r2SCAN with HSE06 band edges predicts that CoNb/a-Al2O3 (remark: a learned potential made the glass; doubtful) has a hole barrier height of 4.48 eV.